Computed values

- cubic RuTeSe in P213: G0W0 from r²SCAN (with r²SCAN's spin-orbit coupling added) calculated minimum direct band gap (G0W0+SOC) 0.68 eV, calculated difference between the direct and fundamental band gaps (G0W0+SOC) 0.17 eV
- rhombohedral Ga2Mg3S6 in R3: G0W0 from r²SCAN (with r²SCAN's spin-orbit coupling added) calculated minimum direct band gap (G0W0+SOC) 3.97 eV, calculated difference between the direct and fundamental band gaps (G0W0+SOC) 0.00 eV
- orthorhombic In2ZnAg2S5 in C2221: G0W0 from r²SCAN (with r²SCAN's spin-orbit coupling added) calculated minimum direct band gap (G0W0+SOC) 1.74 eV, calculated difference between the direct and fundamental band gaps (G0W0+SOC) 0.00 eV
- tetragonal Cs2GeI4 in I4/mmm: G0W0 from r²SCAN (with r²SCAN's spin-orbit coupling added) calculated minimum direct band gap (G0W0+SOC) 1.43 eV, calculated difference between the direct and fundamental band gaps (G0W0+SOC) 0.00 eV
- anti-Ruddlesden–Popper Ba4As2O in I4/mmm: G0W0 from r²SCAN (with r²SCAN's spin-orbit coupling added) calculated minimum direct band gap (G0W0+SOC) 1.54 eV, calculated difference between the direct and fundamental band gaps (G0W0+SOC) 0.00 eV
- monoclinic Rb2TeO3 (rubidium tellurite) in C2/m: G0W0 from r²SCAN (with r²SCAN's spin-orbit coupling added) calculated minimum direct band gap (G0W0+SOC) 6.38 eV, calculated difference between the direct and fundamental band gaps (G0W0+SOC) 0.13 eV
- triclinic PbCs2O2 in P-1: G0W0 from r²SCAN (with r²SCAN's spin-orbit coupling added) calculated minimum direct band gap (G0W0+SOC) 3.37 eV, calculated difference between the direct and fundamental band gaps (G0W0+SOC) 0.00 eV
- tetragonal SnCd2Se4 in I-4: G0W0 from r²SCAN (with r²SCAN's spin-orbit coupling added) calculated minimum direct band gap (G0W0+SOC) 1.80 eV, calculated difference between the direct and fundamental band gaps (G0W0+SOC) 0.00 eV
- tetragonal MgSr3Te4 in P4/mmm: G0W0 from r²SCAN (with r²SCAN's spin-orbit coupling added) calculated minimum direct band gap (G0W0+SOC) 2.58 eV, calculated difference between the direct and fundamental band gaps (G0W0+SOC) 0.00 eV
- monoclinic CdAg2SiSe2S2 in C2: G0W0 from r²SCAN (with r²SCAN's spin-orbit coupling added) calculated minimum direct band gap (G0W0+SOC) 1.99 eV, calculated difference between the direct and fundamental band gaps (G0W0+SOC) 0.11 eV
- orthorhombic AuLaBaS3 in Cmcm: G0W0 from r²SCAN (with r²SCAN's spin-orbit coupling added) calculated minimum direct band gap (G0W0+SOC) 2.82 eV, calculated difference between the direct and fundamental band gaps (G0W0+SOC) 0.04 eV
- defect chalcopyrite mercury gallium selenide in I-4: G0W0 from r²SCAN (with r²SCAN's spin-orbit coupling added) calculated minimum direct band gap (G0W0+SOC) 1.96 eV, calculated difference between the direct and fundamental band gaps (G0W0+SOC) 0.00 eV
- rhombohedral ordered ZnTe0.2Se0.8 in R3m: G0W0 from r²SCAN (with r²SCAN's spin-orbit coupling added) calculated minimum direct band gap (G0W0+SOC) 1.47 eV, calculated difference between the direct and fundamental band gaps (G0W0+SOC) 0.00 eV
- rhombohedral Ag2Ba2Te3 in R-3m: G0W0 from r²SCAN (with r²SCAN's spin-orbit coupling added) calculated minimum direct band gap (G0W0+SOC) 2.15 eV, calculated difference between the direct and fundamental band gaps (G0W0+SOC) 0.03 eV
- α-mercury sulfide: G0W0 from r²SCAN (with r²SCAN's spin-orbit coupling added) calculated minimum direct band gap (G0W0+SOC) 2.40 eV, calculated difference between the direct and fundamental band gaps (G0W0+SOC) 0.05 eV
- wurtzite ZnS in P63mc: G0W0 from r²SCAN (with r²SCAN's spin-orbit coupling added) calculated minimum direct band gap (G0W0+SOC) 3.75 eV, calculated difference between the direct and fundamental band gaps (G0W0+SOC) 0.00 eV